First-principles data

Crystal; Symmetry; Case; Theory; Result; measured
calcium metasilicate; Imma; -; r2SCAN meta-GGA; "calculated density 4.24 g cm⁻³; E_compound − E_competing phases 194 meV per atom; E_coh per atom 6.14 eV/atom"; CaSiO3 (pseudowollastonite (α)): density = 2.905 g/cm³ (298 K)
tantalum nitride; P-62m; -; r2SCAN meta-GGA; "calculated density 14.25 g cm⁻³; E_compound − E_competing phases -107 meV per atom; E_coh per atom 7.69 eV/atom; total density of states (TDOS) at EF 0.08 per eV per atom"; density = 13800 kg/m³ (ε, hexagonal), cohesive energy = 7.8 eV per atom (hexagonal, atomization enthalpy at 298 K, thermochemical cycle)
Zn3Al2SeS5; R3; -; r²SCAN+rVV10; "calculated density 3.53 g cm⁻³; E_compound − E_competing phases 41 meV per atom; E_coh per atom 3.85 eV/atom"; -
germanium dioxide; P-31m; -; r²SCAN+U; "calculated density 6.34 g cm⁻³; E_compound − E_competing phases 125 meV per atom"; GeO2 (tetragonal, P42/mnm): density = 6.239 g/cm³ (298 K)
NaSr3TaO6; R-3c; -; r²SCAN+rVV10; "calculated density 5.90 g cm⁻³; E_compound − E_competing phases -46 meV per atom; E_coh per atom 6.03 eV/atom"; -
Ti2SnN; P6_3/mmc; -; r2SCAN meta-GGA; "calculated density 6.51 g cm⁻³; E_compound − E_competing phases 7 meV per atom; total density of states (TDOS) at EF 0.72 per eV per atom"; -
LaCu2Ga2; I4/mmm; -; r2SCAN meta-GGA; "calculated density 7.31 g cm⁻³; E_compound − E_competing phases 14 meV per atom; E_coh per atom 3.96 eV/atom; total density of states (TDOS) at EF 0.55 per eV per atom"; -
gamma-triphosphorus pentanitride; -; -; r2SCAN meta-GGA; "calculated density 3.61 g cm⁻³; E_compound − E_competing phases 88 meV per atom; E_coh per atom 4.60 eV/atom"; density = 3.65 g/cm³ (γ)
Zr2TiSi2; P4/mbm; -; r2SCAN meta-GGA; "calculated density 5.35 g cm⁻³; E_compound − E_competing phases 21 meV per atom; E_coh per atom 5.98 eV/atom; total density of states (TDOS) at EF 0.39 per eV per atom"; -
Mg2InN; Cmcm; -; HSE06 hybrid DFT; "calculated density 4.37 g cm⁻³; E_compound − E_competing phases 65 meV per atom"; -
CdInSbTe; Pmn2_1; -; r²SCAN+rVV10; "calculated density 5.71 g cm⁻³; E_compound − E_competing phases 15 meV per atom; E_coh per atom 2.66 eV/atom"; -
As2Se; P-3m1; -; r²SCAN+D4; "calculated density 5.51 g cm⁻³; E_compound − E_competing phases 30 meV per atom; total density of states (TDOS) at EF 0.07 per eV per atom"; -
MgAuF5; P-1; -; r2SCAN meta-GGA; "calculated density 5.50 g cm⁻³; E_compound − E_competing phases 17 meV per atom; E_coh per atom 3.67 eV/atom"; -
potassium sulfite; P-3m1; -; r²SCAN+rVV10; "calculated density 2.53 g cm⁻³; E_compound − E_competing phases 89 meV per atom; E_coh per atom 4.15 eV/atom"; -
Sr4Zn3Ge; Pmm2; -; r2SCAN meta-GGA; "calculated density 4.17 g cm⁻³; E_compound − E_competing phases 48 meV per atom; E_coh per atom 2.27 eV/atom; total density of states (TDOS) at EF 0.63 per eV per atom"; -
NaCu3S3; R-3m; no spin; r2SCAN meta-GGA; "calculated density 3.78 g cm⁻³; E_coh per atom 3.44 eV/atom; total density of states (TDOS) at EF 0.476 per eV per atom"; -
BeCdSn2As4; I-4; -; r²SCAN+rVV10; "calculated density 5.51 g cm⁻³; E_compound − E_competing phases 22 meV per atom; E_coh per atom 3.25 eV/atom"; -
γ-lithium iron(III) oxide; -; -; r2SCAN meta-GGA; "calculated density 4.43 g cm⁻³; E_compound − E_competing phases 24 meV per atom; E_coh per atom 4.89 eV/atom"; LiFeO2 (cubic, Fm-3m): density = 4.368 g/cm³ (single crystal)
Ir3Ge2; Cmcm; -; r2SCAN meta-GGA; "calculated density 16.09 g cm⁻³; E_compound − E_competing phases 82 meV per atom; E_coh per atom 6.01 eV/atom; total density of states (TDOS) at EF 0.30 per eV per atom"; -
LaNi2Al3; P6/mmm; -; r2SCAN meta-GGA; "calculated density 5.56 g cm⁻³; E_compound − E_competing phases 62 meV per atom; E_coh per atom 4.59 eV/atom; total density of states (TDOS) at EF 0.60 per eV per atom"; -
CeMgSbN; P4/nmm; -; r²SCAN+rVV10; "calculated density 5.89 g cm⁻³; E_compound − E_competing phases 45 meV per atom; E_coh per atom 4.58 eV/atom"; -
TlTeS; P2_1; -; r²SCAN+rVV10; "calculated density 6.37 g cm⁻³; E_compound − E_competing phases 100 meV per atom; E_coh per atom 2.77 eV/atom"; -
CdZn2Te3; Imm2; -; r²SCAN+rVV10; "calculated density 5.76 g cm⁻³; E_compound − E_competing phases 6 meV per atom; E_coh per atom 2.56 eV/atom"; -
zinc-blende GeC; F-43m; -; r2SCAN meta-GGA; "calculated density 5.90 g cm⁻³; E_compound − E_competing phases 368 meV per atom; E_coh per atom 5.38 eV/atom"; -